Sr2AuGaS4 in C2/m, No. 12 (ISPIN = 1) was studied in r²SCAN, where its heat of formation equals -1.51 eV atom⁻¹.
Cr2Ru2O11 in R-3m, No. 166 was studied in r²SCAN+U+rVV10, where its heat of formation equals -1.27 eV atom⁻¹.
Within r²SCAN, Fe2MnSn in Cmcm, No. 63 is found to have a heat of formation of 0.04 eV atom⁻¹.
Pb7C2 in Pmma, No. 51 was studied in r²SCAN, where its heat of formation equals 0.29 eV atom⁻¹.
Within r²SCAN, NiPd2Ag in P4/mmm, No. 123 is found to have a heat of formation of 0.07 eV atom⁻¹.
Within r²SCAN, Sr2HfZn in I4/mmm, No. 139 is found to have a heat of formation of 0.63 eV atom⁻¹.
Within r²SCAN, zinc gallium sulfide in Imma, No. 74 is found to have a heat of formation of -0.61 eV atom⁻¹.
Within r²SCAN+rVV10, In2SbSe5 in Pm, No. 6 is found to have a heat of formation of -0.49 eV atom⁻¹.
LaCr2Th2N6 in I4/mmm, No. 139 was studied in GGA-PBEsol, where its heat of formation equals -1.34 eV atom⁻¹.
TiTa2AgZnSn2Ge in Cm, No. 8 was studied in r²SCAN, where its heat of formation equals -0.12 eV atom⁻¹.
Within r²SCAN, Rh7IrAl8 in R3m, No. 160 is found to have a heat of formation of -0.89 eV atom⁻¹.
Within r²SCAN+rVV10, B1 yttrium monoantimonide is found to have a heat of formation of -1.41 eV atom⁻¹. When it is measured, the formation enthalpy is -53 kcal/mol (NaCl type).
Within r²SCAN, Ta5B3 in P2/m, No. 10 is found to have a heat of formation of -0.68 eV atom⁻¹.
Sc2Rh in I4/mcm, No. 140 was studied in r²SCAN, where its heat of formation equals -0.71 eV atom⁻¹.
Within r²SCAN+rVV10, BeGe2P2 in P-3m1 is found to have a heat of formation of -0.10 eV atom⁻¹.
TaNbN2 in P-6m2, No. 187 was studied in r²SCAN, where its heat of formation equals -1.34 eV atom⁻¹.
La2SiN2S2 in P21/c was studied in r²SCAN+rVV10, where its heat of formation equals -1.91 eV atom⁻¹.
PtTiF7 in P1, No. 1 was studied in r²SCAN+rVV10, where its heat of formation equals -2.60 eV atom⁻¹.
Ti2VSiP5 in P212121, No. 19 was studied in r²SCAN+rVV10, where its heat of formation equals -0.80 eV atom⁻¹.
Ba2V2Se5 in Cmcm, No. 63 was studied in r²SCAN, where its heat of formation equals -1.49 eV atom⁻¹.
Bi2NiS5 in P1, No. 1 was studied in r²SCAN+rVV10, where its heat of formation equals -0.37 eV atom⁻¹.
sodium cuprate(III) in Cmcm, No. 63 was studied in r²SCAN+U, where its heat of formation equals -1.13 eV atom⁻¹.
KOsBeH7 in P-1, No. 2 was studied in r²SCAN, where its heat of formation equals -0.25 eV atom⁻¹.
Within r²SCAN, germanium(IV) oxide in Fd-3m, No. 227 is found to have a heat of formation of -1.62 eV atom⁻¹. Measurements on GeO2 (hexagonal, P3121) find a formation enthalpy of -132.58 kcal/mol (298 K, fluorine bomb calorimetry).